Calculated properties

[LDA] Ca2YAl9 (R-3m), neutral Ca-on-Al antisite (site 2 of 3), 48-atom cell: density of states within about 0.4 eV of the Fermi level = 0.430 states/eV per atom
[MVS] Mg2LaPrPt2In6 (No. 25): density of states within about 0.4 eV of the Fermi level = 0.431 states/eV per atom, spin polarisation near the Fermi level = 62.58 %, largest spin moment on one atom = 2.204 μB
[PBEsol] hcp Y (P63/mmc): density of states within about 0.4 eV of the Fermi level = 1.666 states/eV per atom
[r2SCAN+SOC] Y5AgCu2 (No. 140): density of states within about 0.4 eV of the Fermi level = 1.105 states/eV per atom
[r2SCAN] Zr4Mo4CN7 (No. 6): density of states within about 0.4 eV of the Fermi level = 0.394 states/eV per atom
[MS-PBEl] Ta4FeP (P4/mcc): density of states within about 0.4 eV of the Fermi level = 0.784 states/eV per atom
[PBEsol] AuSn3Sb (P1): density of states within about 0.4 eV of the Fermi level = 0.450 states/eV per atom
[PBEsol] In3Bi3S8 (No. 166), Cd_In (6-fold site), site fraction 1/6: density of states within about 0.4 eV of the Fermi level = 0.208 states/eV per atom
[PBEsol] YRh2Ga2 (No. 67), Sn_Ga (4-fold site), site fraction 1/12: density of states within about 0.4 eV of the Fermi level = 0.506 states/eV per atom
[PBEsol] Y6NiSb2 (No. 189) (remark: doubtful: the average over energy may be far from the value at the Fermi level itself, and can even change the other way): density of states within about 0.4 eV of the Fermi level = 1.216 states/eV per atom
[r2SCAN] Sr2Mg4InGa3 (No. 115): density of states within about 0.4 eV of the Fermi level = 0.496 states/eV per atom
[rVV10] ZnC (No. 194), Ni_Zn, 6.25% Ni doping: density of states within about 0.4 eV of the Fermi level = 0.190 states/eV per atom